Simulation summary

## CsB₂PO₆ in Pna2₁
hybrid DFT (HSE06) results
calculated direct band gap: 7.16 eV
calculated E_g^SOC: 6.99 eV

## ZrTiRu₂Rh₂Al₂ in I4̄2d
DFT (r2SCAN) results
remark: without scattering by electrons
BTE-calculated LTC along the a axis at 300 K using r2SCAN: 18.38 W/m·K
r2SCAN lattice thermal conductivity κ_L in the b direction at 300 K from the phonon Boltzmann equation: 18.38 W/m·K
lattice thermal conductivity κ_L in the c direction at 300 K from the phonon BTE with the r2SCAN functional: 16.44 W/m·K
isotopically pure average lattice thermal conductivity at 300 K (r2SCAN, BTE): 18.71 W/m·K
r2SCAN-BTE phonon thermal conductivity at 300 K, maximised over all directions: 18.38 W/m·K

## spinel cadmium aluminum oxide
DFT (r2SCAN) results
atomic volume: 10.5 Å3/atom

## Sc₂RuIr in Fm3̄m
DFT (r2SCAN) results
magnetization M: 0.00 Bohr magnetons per atom

## CuZn₂Ga in Fm3̄m
DFT (r2SCAN) results
ρ: 7.79 g cm⁻³
cohesive energy E_c: 2.30 eV per atom
DOS(E_F): 0.327 per eV per atom

## ThRu4As10P2 in C2/m
DFT (PBEsol) results
magnetization M: 0.00 Bohr magnetons per atom

## Cs3CoO4 in P213
r²SCAN+U results
atomic volume: 22.6 Å3/atom

## KPb₂MgZnV₃O₁₂ in I4₁/a, temperature: 300
Boltzmann equation in r²SCAN+U results
κ_l,avg (300 K, phonon BTE, r2SCAN+U): 0.91 W/m·K
lattice thermal conductivity along the least conductive direction at 300 K (BTE, r2SCAN+U): 0.84 W/m·K
lattice thermal conductivity anisotropy κ_max/κ_min at 300 K (r2SCAN+U, BTE): 1.12
r2SCAN+U average phonon linewidth-to-frequency ratio at 300 K: 5.6 %
fraction of the lattice thermal conductivity from wave-like tunneling at 300 K in r2SCAN with a Hubbard U correction: 75 %

## LiIr₂Al₄ in R3̄m
DFT (r2SCAN) results
atomic volume: 14.9 Å3/atom

## Rb₄Cu₂HgO₄ in C2/m, temperature: 300
Boltzmann equation in r²SCAN+U results
average lattice thermal conductivity at 300 K (r2SCAN+U): 0.70 W/m·K
lattice thermal conductivity along the least conductive direction at 300 K (BTE, r2SCAN+U): 0.57 W/m·K
lattice thermal conductivity anisotropy κ_max/κ_min at 300 K (r2SCAN+U, BTE): 1.41
mean fractional linewidth ⟨Γ/ω⟩ at T = 300 K from the r2SCAN+U phonon Boltzmann equation: 5.80 %
relative contribution of phonon coherences to the lattice thermal conductivity at 300 K (BTE, r2SCAN+U): 32.00 %

## LaMo₆Se₈ in R3̄
DFT (r2SCAN) results
remark: the magnetic order is undecided
magnetization M: 0.05 Bohr magnetons per atom

## MgNiO₂ in R3̄m, temperature: 300, grain: 20
r²SCAN+U results
remark: without scattering by spins
lattice thermal conductivity along the most conductive direction at 300 K (BTE, r2SCAN+U): 27.36 W/m·K
average lattice thermal conductivity of the isotopically pure crystal at 300 K (BTE, r2SCAN+U): 27.37 W/m·K
κ_ph,a (300 K, r2SCAN+U BTE): 27.36 W/m·K
b-axis κ_L at 300 K from the phonon BTE with r2SCAN+U: 27.36 W/m·K
κ_ph ∥ c (300 K, BTE, r2SCAN with Hubbard U): 22.67 W/m·K

## BaAcC₄ in C2/m, wavelength: 633, thickness: 10
r²SCAN, from the optical spectrum results
ω_p,intra: 3.57 eV

## MnOsAl₃ in P4/mmm
DFT (r2SCAN) results
ρ: 7.83 g cm⁻³
E_compound − E_competing phases: 119 meV/atom
cohesive energy E_c: 4.82 eV per atom
DOS(E_F): 0.29 per eV per atom

## Cs₂SrSiSe₄ in P2₁/c
DFT (r2SCAN) results
formation enthalpy: -1.48 eV per atom

## rock-salt hafnium(III) nitride in Fm3̄m
DFT (r2SCAN) results
ρ: 13.80 g cm⁻³
E_compound − E_competing phases: 39 meV/atom
cohesive energy E_c: 7.45 eV per atom
DOS(E_F): 0.30 per eV per atom
experimental value: density 13.936 g/cm³ (NaCl type, powder, 302 K, X-ray diffraction), cohesive energy 7.99 eV per atom (NaCl type)

## SnSb₂Te₄ in R3m
Boltzmann equation in r²SCAN+rVV10 results
relative coherence contribution to the lattice thermal conductivity at 300 K (BTE, r2SCAN): 11.89 %
average relative linewidth ⟨Γ/ω⟩ at 300 K from the r2SCAN phonon Boltzmann equation: 2.73 %

## KNbMo₂Si₆N₁₂ in R32
DFT (r2SCAN) results
shear modulus G: 60 GPa
modulus of elasticity in tension: 154 GPa

## zinc(II) sulfide (ZnS) in F4̄3m, temperature: 300
Boltzmann equation in PET-MAD, on a structure that the potential relaxed and DFT didn't results
direction-averaged lattice thermal conductivity at 300 K from the phonon BTE with a machine-learning interatomic potential: 44.33 W/m·K
maximum directional lattice thermal conductivity κ_lat at T = 300 K (BTE with MLIP force constants): 44.33 W/m·K
Boltzmann-transport lattice thermal conductivity κ_l along the poorest-conducting direction at 300 K from a machine-learned force field: 44.33 W/m·K
ratio of maximum to minimum directional lattice thermal conductivity at 300 K from the Boltzmann transport equation with a machine learning interatomic potential: 1.00
average lattice thermal conductivity without isotope scattering at 300 K from the Boltzmann transport equation with a machine-learned interatomic potential: 50.85 W/m·K
MLIP-BTE average phonon linewidth normalized by frequency at 300 K: 1.80 %
experimental value: thermal conductivity 27 W/(m K) (m-ZnS grade)

## ZrNbReSiO₁₀ in P4₂
DFT (r2SCAN) results
calculated band gap E_g: 1.11 eV

## MgHf₃CN₃ in Pm3̄m
DFT (r2SCAN) results
bulk elastic modulus: 249 GPa

## CuAsTe in Pnma
hybrid DFT (HSE06) results
calculated band gap E_g: 0.00 eV

## (110) Zr₆RuOs₂ surface in I4/mcm
DFT (r2SCAN) results
workfunction: 3.23 eV

## Ba₃GeTe₅ in Pnma
hybrid DFT (HSE06) results
calculated band gap E_g: 1.29 eV